Simulation summary

Formula; Space group; Case; Method; Electron work function [eV]
orthorhombic NbMoB(061) slab; Cmcm; -; DFT-PBEsol; 4.53
orthorhombic MgTi2N3(010) slab; Pnma; -; DFT-r2SCAN; 3.00
ErRhSn; P-62m; (30-32) surface; DFT-r2SCAN; 3.96
cubic LuRh3B(110) slab; Pm-3m; -; DFT-r2SCAN; 4.15